formula & method & calculated minimum direct band gap [eV] \\
\hline
β-AgAlO2 & HSE06 & 2.642 \\